formula & symmetry & system & functional & remark & result & experimental value \\
\hline
tetragonal CI$_{4}$ & I$\bar{4}$2m & uniaxial [110] strain of -0.8% & HSE06+D3 & - & calculated minimum direct energy gap 2.181 eV & - \\
cubic MgRh$_{2}$S$_{4}$ & Fd$\bar{3}$m & - & GW (G₀W₀@HSE06) & - & calculated minimum direct energy gap 2.116 eV & - \\
monoclinic La$_{2}$Ti$_{2}$O$_{7}$ & C2/m & - & HSE06 & - & calculated minimum direct energy gap 5.777 eV & La2Ti2O7 (monoclinic perovskite, P21): band gap = 3.8 eV \\
Li7TaO6 & R3 & - & HSE06 & - & calculated minimum direct energy gap 6.367 eV; direction-averaged hole mass m$_{h}$ (harmonic mean) 1.145 m_0 & - \\
rhombohedral CGa$_{4}$I$_{6}$O & R3m & under an applied pressure of 1 GPa & DD-r2SCANH+SOC & - & calculated minimum direct energy gap 2.576 eV & - \\
orthorhombic Zn$_{6}$Hg$_{2}$S$_{6}$TeSe & Imm2 & -0.8% (001) biaxial strain & HSE06 & - & calculated minimum direct energy gap 1.615 eV; direction-averaged hole mass m$_{h}$ (harmonic mean) 0.327 m_0; elastic strain energy 0.749 meV/atom; mean in-plane normal stress in the tension-positive convention -0.601 GPa & - \\
trigonal Al$_{5}$InP$_{2}$As$_{4}$ & P3m1 & - & DD-r2SCANH & - & calculated minimum direct energy gap 2.286 eV & - \\
cubic Cs$_{3}$SO$_{4}$H & P$\bar{4}$3m & - & TASK & - & calculated minimum direct energy gap 5.316 eV & - \\
orthorhombic CdHg$_{2}$S$_{2}$Se & Cmc2$_{1}$ & - & B3LYP & - & calculated minimum direct energy gap 1.097 eV & - \\
BaPbTi2O6 & Amm2 & +2.4% uniaxial strain along [010], other dimensions held & r²SCAN & - & calculated minimum direct energy gap 2.994 eV & - \\
Ta4Ru2NiPdSn4 & I-4 & - & HSEsol & - & calculated minimum direct energy gap 1.216 eV & - \\
tetragonal MgCd$_{6}$ZnS$_{8}$ & P$\bar{4}$2m & under an applied pressure of 2 GPa & LC-ωPBE & - & calculated minimum direct energy gap 7.586 eV & - \\
monoclinic Mg$_{2}$PbZnTe$_{4}$ & Cm & - & HSE06 & - & calculated minimum direct energy gap 2.208 eV; direction-averaged hole mass m$_{h}$ (harmonic mean) 0.529 m_0 & - \\
rhombohedral MgPb$_{2}$Sn$_{2}$Te$_{5}$ & R3m & - & r²SCAN & - & calculated minimum direct energy gap 0.702 eV & - \\
hexagonal CsYbS$_{2}$ & P6$_{3}$/mmc & - & HSE06 & 4f levels left out & calculated minimum direct energy gap 3.884 eV; shear modulus (VRH average) 28.27 GPa; VRH Young's modulus 70.50 GPa; C11 86.40 GPa; C12 27.15 GPa; C13 24.14 GPa & - \\
zinc-blende CdSe & - & +2.4% (110) biaxial strain & evGW0@r2SCAN & - & calculated minimum direct energy gap 1.421 eV & unstrained CdSe (zinc blende, F-43m): band gap = 1.71 eV \\
orthorhombic Pb$_{3}$O$_{4}$ & Pbam & uniaxial [100] strain of +1% & PBEsol & - & calculated minimum direct energy gap 1.574 eV & - \\
tetragonal LuNbO$_{4}$ & I4$_{1}$/a & constrained to the LuBiO$_{4}$ lattice & DSH+SOC & - & calculated minimum direct energy gap 6.751 eV & - \\
La3Ga5SnO14 & P321 & -3% biaxial strain in the (0001) plane & HSE06 & - & calculated minimum direct energy gap 5.378 eV; elastic strain energy 18.24 meV/atom; mean in-plane normal stress in the tension-positive convention -7.169 GPa & unstrained La3Ga5SnO14 (langasite family, P321): band gap = 4.6 eV \\
cubic Pb$_{2}$ZnWO$_{6}$ & Fm$\bar{3}$m & - & PBEsol & - & calculated minimum direct energy gap 2.695 eV & - \\
rhombohedral Al$_{8}$PAs$_{5}$Sb$_{2}$ & R3m & +1% (11$\bar{2}$0) biaxial strain & HSE06 & - & calculated minimum direct energy gap 1.368 eV; elastic strain energy 2.068 meV/atom; mean in-plane normal stress in the tension-positive convention 1.487 GPa & - \\
rhombohedral Pb$_{2}$CdSnTe$_{4}$ & R3m & under an applied pressure of 2 GPa & LDA & doubtful: the gap is so narrow that the bands may be crossed or inverted & calculated minimum direct energy gap 0.540 eV & - \\
rhombohedral BaNiF$_{6}$ & R$\bar{3}$m & - & PBEsol & - & calculated minimum direct energy gap 1.356 eV & - \\
tetragonal ZrSnSe$_{2}$S$_{2}$ & P$\bar{4}$ & under an applied pressure of 1.5 GPa & HSE06@PBE & - & calculated minimum direct energy gap 2.003 eV & - \\